a shorted capacitor of polar (Pca21) HfO2 (001) between Mo(110) electrodes, 8 cation planes thick, bcc Mo strained to fit the film, abrupt single-domain model, polarization counted from cubic fluorite, with 1 O removed for each outermost cation at its top interface, polarized toward the top interface by LDA on r2SCAN+rVV10 geometries (remark: the same calculation in HSE06 missed its lab check) => Schottky barrier for electrons Φ<sub>Bn</sub> (P away from the contact) 1.38 eV, Φ<sub>n</sub> (P pointing toward the interface) 0.49 eV, p-type SBH (polarization away from the interface) 2.86 eV, E<sub>F</sub> − E<sub>V</sub> at the interface that the polarisation points towards 3.76 eV
2H-molybdenum(IV) selenide, W interstitial defect (W<sub>i</sub>) by DD-RSH-CAM (remark: a lower state may be missing; spin-orbit coupling matters here, and is left out; less sure for a partly filled d or f shell; this method missed its lab check) => trap level E<sub>t</sub> − E<sub>v</sub> (+3/+2) 0.43 eV, trap depth E<sub>c</sub> − E<sub>t</sub> (+3/+2) 0.96 eV, trap level E<sub>t</sub> − E<sub>v</sub> (+2/0) 0.65 eV, trap depth E<sub>c</sub> − E<sub>t</sub> (+2/0) 0.73 eV